| compound | symmetry | case | method | CBM depth below vacuum [eV] |
|---|---|---|---|---|
| Ge2SSe | Pmc2_1 | two-dimensional (2D) nanosheet, 1 monolayer | optB86b-vdW | 3.46 |